First-principles data

Task: estimate the PBEsol on HSE06 geometries result for C on Si's site (charge 0; 2.3 Å into the 4H-SiC from the interface; nearest its centre are C at 0.0 Å, N at 1.6 Å and C at 1.6 Å) in a stack of nitrided 4H-SiC(112̄0)/SiO₂ stack (remark: atoms' shifts narrowly missed their lab check; one small model of the interface).
Answer: change in Si 2p binding energy on introducing the defect (initial-state model, 2-atom average for the lower-valued of 2 kinds of site 3.1 Å from the defect centre) -0.03 eV, defect-induced ΔEB(Si 2p) (initial state, one atom 3.1 Å from the defect center, higher of 2 distinct values there) 0.03 eV, initial-state shift in the 1s binding energy of one carbon atom caused by the defect centered 3.2 Å away -0.12 eV and initial-state shift in the 2p binding energy of one silicon atom caused by the defect centered 3.2 Å away 0.08 eV

Task: estimate the PBEsol on HSE06 geometries result for a Si dangling bond (backed by one Ge, one O and one Si) with added S (charge +1; at the Si0.75Ge0.25/SiO2 interface at the channel's upper face; nearest its centre are S at 1.0 Å, Si at 1.0 Å and O at 2.3 Å) in a stack of Si₀.₇₅Ge₀.₂₅(001) channel strained to Si with HfO₂/SiO₂ as gate dielectric (remark: atoms' shifts narrowly missed their lab check; one small model of the interface; the alloy is an ordered stand-in; the defect has rebonded away from its first site).
Answer: initial-state shift in the 2p binding energy of one silicon atom caused by the defect centered 1.0 Å away 1.72 eV, initial-state O 1s core-electron binding energy shift (ΔCEBE) induced by the defect on one atom lying 2.3 Å from its centre, the lower in value of 2 classes at that radius 0.62 eV, defect-induced ΔEB(O 1s) (initial state, one atom 2.3 Å from the defect center, higher of 2 distinct values there) 2.33 eV, initial-state shift in the 2p binding energy of one germanium atom caused by the defect centered 2.6 Å away 0.73 eV, initial-state shift in the 2p binding energy of one silicon atom caused by the defect centered 2.8 Å away 0.42 eV and initial-state shift in the 1s binding energy of one oxygen atom caused by the defect centered 3.0 Å away 0.51 eV

Task: estimate the PBEsol on HSE06 geometries result for a Si vacancy (charge 0; 2.0 Å into the Si0.75Ge0.25 from the interface; nearest its centre are Si at 0.8 Å, Si at 2.2 Å and Si at 2.3 Å) in a stack of SiO₂/Si₀.₇₅Ge₀.₂₅(001) strained to Si (remark: atoms' shifts narrowly missed their lab check; one small model of the interface; the alloy is an ordered stand-in; atoms move off their sites).
Answer: initial-state shift in the 2p binding energy of one silicon atom caused by the defect centered 0.8 Å away -0.35 eV, initial-state shift in the 2p binding energy of one silicon atom caused by the defect centered 2.2 Å away 0.35 eV, initial-state Si 2p core-electron binding energy shift (ΔCEBE) induced by the defect on one atom lying 2.3 Å from its centre, the lower in value of 2 classes at that radius -0.03 eV, defect-induced ΔEB(Si 2p) (initial state, one atom 2.3 Å from the defect center, higher of 2 distinct values there) 0.26 eV, initial-state O 1s core-electron binding energy shift (ΔCEBE) induced by the defect on one atom lying 3.0 Å from its centre, the lower in value of 2 classes at that radius -0.10 eV and defect-induced ΔEB(O 1s) (initial state, one atom 3.0 Å from the defect center, higher of 2 distinct values there) -0.03 eV

Task: estimate the PBEsol on HSE06 geometries result for a regular Si-Si bond with added F (charge +1; 0.9 Å into the Si from the interface; nearest its centre are F at 0.4 Å, Si at 1.8 Å and Si at 2.0 Å) in a stack of Si4O5N2 on Si(001) (remark: atoms' shifts narrowly missed their lab check; one small model of the interface).
Answer: initial-state shift in the 2p binding energy of one silicon atom caused by the defect centered 1.8 Å away 0.94 eV, initial-state shift in the 2p binding energy of one silicon atom caused by the defect centered 2.0 Å away 1.05 eV, initial-state shift in the 1s binding energy of one oxygen atom caused by the defect centered 2.5 Å away 0.55 eV, initial-state shift in the 1s binding energy of one oxygen atom caused by the defect centered 2.9 Å away 0.53 eV, initial-state shift in the 2p binding energy of one silicon atom caused by the defect centered 3.0 Å away 0.45 eV and change in Si 2p binding energy on introducing the defect (initial-state model, 2-atom average for the lower-valued of 2 kinds of site 3.1 Å from the defect centre) 0.33 eV

Task: estimate the PBEsol on HSE06 geometries result for an O vacancy (charge 0; 2.3 Å into the amorphous SiO2 from the SiO2/Hf0.5Zr0.5O2 interface nearest the channel's lower face; nearest its centre are Si at 1.3 Å, Si at 1.6 Å and O at 2.3 Å) in a stack of Hf₀.₅Zr₀.₅O₂/SiO₂ gate stack on Si(001) (remark: atoms' shifts narrowly missed their lab check; one small model of the interface; includes a wider rearrangement of the stack).
Answer: initial-state shift in the 2p binding energy of one silicon atom caused by the defect centered 1.3 Å away -0.64 eV, initial-state shift in the 2p binding energy of one silicon atom caused by the defect centered 1.6 Å away -0.44 eV, initial-state O 1s core-electron binding energy shift (ΔCEBE) induced by the defect on one atom lying 2.3 Å from its centre, the lower in value of 2 classes at that radius -0.30 eV, defect-induced ΔEB(O 1s) (initial state, one atom 2.3 Å from the defect center, higher of 2 distinct values there) -0.01 eV, initial-state shift in the 1s binding energy of one oxygen atom caused by the defect centered 2.4 Å away 0.08 eV and initial-state shift in the 1s binding energy of one oxygen atom caused by the defect centered 2.7 Å away 0.00 eV

Task: estimate the PBEsol on HSE06 geometries result for an O vacancy (charge +2; 5.2 Å into the amorphous SiO2 from the interface; nearest its centre are Si at 2.2 Å, O at 2.2 Å and O at 2.3 Å) in a stack of SiO₂ over Si₃N₄ (remark: atoms' shifts narrowly missed their lab check; one small model of the interface).
Answer: initial-state shift in the 2p binding energy of one silicon atom caused by the defect centered 2.2 Å away 2.92 eV, initial-state shift in the 1s binding energy of one oxygen atom caused by the defect centered 2.2 Å away 2.78 eV, initial-state shift in the 1s binding energy of one oxygen atom caused by the defect centered 2.3 Å away 1.64 eV, initial-state shift in the 1s binding energy of one oxygen atom caused by the defect centered 2.6 Å away 2.52 eV, initial-state shift in the 1s binding energy of one oxygen atom caused by the defect centered 2.7 Å away 1.35 eV and initial-state shift in the 2p binding energy of one silicon atom caused by the defect centered 2.7 Å away 1.84 eV

Q: What does PBEsol on HSE06 geometries give for an N vacancy with added 2 F (charge +1; 0.2 Å into the Si from the interface; nearest its centre are F at 1.2 Å, F at 1.3 Å and Si at 2.3 Å) in a stack of Si3N4 on Si(001) (remark: atoms' shifts narrowly missed their lab check; one small model of the interface)?
A: The initial-state shift in the 2p binding energy of one silicon atom caused by the defect centered 2.3 Å away is 0.80 eV, the mean initial-state Si 2p core-electron binding energy shift (ΔCEBE) induced by the defect on 2 atoms lying 2.4 Å from its centre is 0.43 eV, the initial-state shift in the 1s binding energy of one nitrogen atom caused by the defect centered 2.8 Å away is 0.44 eV, the mean initial-state N 1s core-electron binding energy shift (ΔCEBE) induced by the defect on 2 atoms lying 3.0 Å from its centre is 0.40 eV, the initial-state shift in the 1s binding energy of one nitrogen atom caused by the defect centered 3.1 Å away is 0.58 eV and the initial-state shift in the 2p binding energy of one silicon atom caused by the defect centered 3.2 Å away is 0.62 eV.